GGA-PBEsol gives diffusion of the pair of substitutional Cl and a vacancy on Si sites along the Σ5 (310)[001] symmetric tilt grain boundary in fluorite NiSi2 (remark: not checked against measurements) a point-defect segregation energy from bulk NiSi₂ (negative if exothermic) of -0.68 eV.